Computed values

formula	symmetry	system	functional	calculated band gap [eV]	lab value
NaMgAs	P4/nmm, no. 129	-	GW (G0W0@PBE)	1.88	-
zinc-blende aluminum arsenide	F-43m, no. 216	-	MS2	1.80	band gap = 2.16 eV (approximate)
Nb2TiC3	P-3m1, no. 164	on the lattice of Hf2TiC3	vdW-DF2	0.00	-
BeCdSSe	P3m1	-	LDA	0.87	-
cristobalite-like GeSe2	I-42d	-	r²SCAN	1.98	GeSe2 (amorphous): optical gap = 2.25 eV
BeCd3Te4	P-43m, no. 215	-	HSE06@PBE	2.03	-
CaPbTe2	P4/mmm	-	GGA-PBEsol	0.96	-
fluorite-type lead(II) fluoride	-	-	GGA-PBE	4.42	band gap = 5.0 eV (CaF2 type, approximate)
B2AsSb	R3m, no. 160	+3% uniaxial strain along [0001]	PBE0@PBE	1.75	-
diamond (carbon)	-	at 20 GPa	HSE06@PBE	5.40	C (diamond, Fd-3m) at ambient pressure: band gap = 5.4 eV (0 K)
cubic lithium antimonide	-	+1.6% uniaxial strain along [110], other dimensions held	PBE0@PBE	1.75	unstrained Li3Sb (β, Fm-3m): band gap = 1.25 eV
ScNi	Pm-3m, no. 221	-	LDA	0.00	-